r2SCAN+rVV10 run on hydroxylated wurtzite ZnO(0001) surface with 5.6 OH per nm² in bridge sites, surface Zn atom (bonded to 4 O; 1.4 Å below the adsorbate-free surface's top heavy atom) beside intact adsorbed SiMe3(NMe2), coverage = 0.92/nm2 (remark: the slab has an unscreened polarization field; a bond of the surface opens) finished: smallest bonded Zn–O distance = 1.94 Å, d_max(Zn–O) = 2.13 Å